DFT results

With transition-state theory on ωB97M-V//r²SCAN+rVV10 with a CCSD(T) cluster correction, we obtain for the reaction Ge2H6(g) + H* → GeH3* + GeH4(g) (exchange with a surface group; the molecule's Ge atom gives one of its own H atoms to the leaving group, and takes the surface's) at a surface Si atom on Si(110) surface covered with adsorbed hydrogen (1.25 nm² cell) (remark: not checked against measurements; a lower path may exist) a lg(r/s⁻¹) per free surface site, gas → TS, 1 Torr, 400 °C of -7.2, a lg(r/s⁻¹) per free surface site, gas → TS, 1 Torr, 600 °C of -4.7, a lg(r/s⁻¹) per free surface site, gas → TS, 1 Torr, 800 °C of -3.1, a lg(r/s⁻¹) per free surface site, gas → TS, 1 Torr, 1000 °C of -2.0, a common logarithm of the rate constant in s⁻¹ for the adsorbed reactant to cross the barrier at 400 °C of 1.1 and a common logarithm of the rate constant in s⁻¹ for the adsorbed reactant to cross the barrier at 600 °C of 3.9.